Calculated properties

When a defect of charge +2 consisting of holes self-trapped as a peroxide in a loosely packed amorphous InGaZnO4 network of density 5.53 g/cm³ (arithmetic mean over sites at the VB maximum, EC − EF = 0, reference: pristine film) is calculated with HISS (remark: a learned potential made the glass; not checked against measurements, and a related check on crystals missed), the E_form, charge state +2 is 4.52 eV.
When the CCHCHCHCH ring adsorbed on Mo(321) is calculated with optB88-vdW//rev-vdW-DF2 (remark: the same calculation in rev-vdW-DF2 missed its lab check), the ΔE_form (ref. CH4(g) and H2(g)) is 3.63 eV.
We ran RPBE//rev-vdW-DF2 on N atom adsorbed on the Ru(0001) surface (remark: the same calculation in rev-vdW-DF2 missed its lab check) and found that its ΔE_form (ref. NH3(g) and H2(g)) is 0.05 eV.
When interstitial H near the interface between nitrided SiO2 and the polar faces of 4H-SiC (3.5 Å into the amorphous SiO2 from interface 1, the Si face, (0001), of 4H-SiC against nitrided SiO2, bonded to 1 O at charge +1, bonded to 1 Si at charge -1, Fermi level at the VBM of 4H-SiC, against H2 molecules) is calculated with DFT-HSE06 (remark: one site in one model; its depth differs with its charge; not checked against measurements), the E_form(q = +1) is -0.71 eV.
When O-vacancy defect near the interface between Al2O3 and GaN(0001) (GaN(0001)/a-Al2O3, Ga face, interface 1, 4.8 Å into a-Al2O3, site coordinated by 3 Al, Fermi energy at the GaN valence-band edge, vs. O2 molecules) is calculated with DFT-HSE06 (remark: one site in one model; not converged with the cell's size; not checked against measurements), the E_form(q = +1) is 4.52 eV.
We ran RPBE//rev-vdW-DF2 on SiH adsorbed on Si-terminated tetragonal MoSi2(112) (remark: the same calculation in rev-vdW-DF2 missed its lab check; the surface itself rearranges) and found that its ΔE_form (ref. SiH4(g) and H2(g)) is -0.02 eV.
When Al(CH3CH(CH2)CH3)F bound to the Al termination of Al3Ta(110) is calculated with r2SCAN+rVV10//rev-vdW-DF2 (remark: the same calculation in rev-vdW-DF2 missed its lab check), the formation energy (reference phases: Al(s), CH4(g), HF(g), H2(g)) is 0.20 eV.
When CHCCHCHCC adsorbate on IrSi(011) with Si termination, indexed with axes b < a < c is calculated with RPBE//rev-vdW-DF2 (remark: the same calculation in rev-vdW-DF2 missed its lab check), the ΔE_form (ref. CH4(g) and H2(g)) is 10.31 eV.
When CH3N(CH2)CH3 adsorbed on W(110) is calculated with rev-vdW-DF2 (remark: this method missed its lab check), the formation energy E_f with respect to gaseous CH4, NH3 and H2 is 1.28 eV.
We ran optB88-vdW//rev-vdW-DF2 on NH2 adsorbed on Rh(111) (remark: the same calculation in rev-vdW-DF2 missed its lab check) and found that its ΔE_form (ref. NH3(g) and H2(g)) is -0.48 eV.
We ran DFT-r2SCAN on oxygen vacancy near the HfO2/Si(001) interface (1.0 Å into the amorphous HfO2 from interface 2, the lower (001) face of Si against HfO2, at a site bonded to 1 Hf + 1 Si, Fermi level at the VBM of Si, against O2 molecules) (remark: one site in one model; a lower structure may be missing; not checked against measurements) and found that its E_form(q = +2) is 5.75 eV.
When CHCHCHCHC(CH)O adsorbed on Ir(211) is calculated with r2SCAN+rVV10//rev-vdW-DF2 (remark: the same calculation in rev-vdW-DF2 missed its lab check), the formation energy E_f with respect to gaseous CH4, H2O and H2 is 5.09 eV.
When Ti(N(CH3)2)(NH3)Cp adsorbed on N/Ti-terminated TiN(100) is calculated with r2SCAN+rVV10//rev-vdW-DF2 (remark: the same calculation in rev-vdW-DF2 missed its lab check), the formation energy (reference phases: Ti(s), CH4(g), NH3(g), H2(g)) is 4.93 eV.
We ran rev-vdW-DF2 on Co(0001) with adsorbed CH3NC(CH3)NCH (remark: this method missed its lab check) and found that its formation energy E_f with respect to gaseous CH4, NH3 and H2 is 3.93 eV.
We ran DFT-HSE06 on O_i defect in amorphous In-Ga-Zn oxide, cation ratio In:Ga:Zn = 1:3:6 (at a site where it rests at charge 0 as a peroxide ion, with O bonded to Zn at 1.97 Å, In at 2.19 Å, and O bonded to Ga at 1.86 Å, Zn at 2.13 Å, Zn at 2.23 Å, Fermi level at the conduction band minimum, against ½O2) (remark: a learned potential made the glass; not checked against measurements, and a related check on crystals missed; a single hole may be bound too weakly; one site in one model; a lower form of another sort isn't counted) and found that its E_form, charge state -1 is -0.35 eV.
We ran optB88-vdW//rev-vdW-DF2 on CH3C(C)CCH2 adsorbed on CsCl-type RuSi(110) with Ru/Si termination (remark: the same calculation in rev-vdW-DF2 missed its lab check) and found that its ΔE_form (ref. CH4(g) and H2(g)) is 5.28 eV.
When one N atom replacing one O atom in amorphous In-Ga-Zn oxide (In:Ga:Zn atomic ratio 2:1:3) (O site originally coordinated by Ga (1.89 Å) and two In (2.09, 2.19 Å), EF at the CBM, referenced to ½N2 and ½O2) is calculated with DFT-r2SCAN (remark: a learned potential made the glass; not checked against measurements, and a related check on crystals missed; one site in one model; may include the glass's own relaxation), the E_form, charge state +1 is 4.68 eV and the E_form, charge state -1 is 4.34 eV.
When Mo(cyclo[CCHCHCHCH]) adsorbed on Si-terminated Mo3Si(110) is calculated with optB88-vdW//rev-vdW-DF2 (remark: the same calculation in rev-vdW-DF2 missed its lab check), the E_f [reference phases: Mo(s), CH4(g), H2(g)] is 4.90 eV.
We ran r2SCAN+rVV10//rev-vdW-DF2 on CNH/C54-TiSi2(131) (Si/Ti-terminated, axis convention a < b < c) (remark: the same calculation in rev-vdW-DF2 missed its lab check) and found that its formation energy E_f with respect to gaseous CH4, NH3 and H2 is 1.51 eV.
When the SiH2N(CH3)2 adsorbate on a Sc/Si-terminated ScSi(010) slab (bulk axes c < a < b) is calculated with r2SCAN+rVV10//rev-vdW-DF2 (remark: the same calculation in rev-vdW-DF2 missed its lab check; the program warned about an electronic state), the E_form using CH4, NH3, SiH4 and H2 gases as references is 0.33 eV.
We ran r2SCAN+rVV10//rev-vdW-DF2 on CH3CCHC(CH3)O on the mixed aluminum/nickel-terminated NiAl (110) surface (remark: the same calculation in rev-vdW-DF2 missed its lab check) and found that its formation energy E_f with respect to gaseous CH4, H2O and H2 is 5.20 eV.
We ran DFT-HSE06 on one H sitting in an O vacancy of amorphous Ga-Zn oxide having Ga:Zn = 1:2 (1 Ga and 3 Zn in the site's coordination shell, average of 7 such sites, electron chemical potential at the CBM, atomic references ½O2 and ½H2) (remark: a learned potential made the glass; not checked against measurements; some of its traps are shallow in r2SCAN, and may ionise in a larger cell) and found that its E_form, charge state -1 is 4.08 eV.
We ran rev-vdW-DF2 on atomic phosphorus adsorbed on Al-terminated Al3Ti(110) (remark: this method missed its lab check) and found that its ΔE_form (ref. PH3(g) and H2(g)) is -0.99 eV.
When a neutral Ni vacancy in NiSi (Pnma) (rich limits set by the pure elements or spontaneous vacancies, ignoring other compounds) is calculated with RPBE on r2SCAN geometries (remark: not checked against measurements), the energy of formation at Ni-rich chemical potentials is 1.89 eV and the energy of formation at Si-rich chemical potentials is 0.97 eV.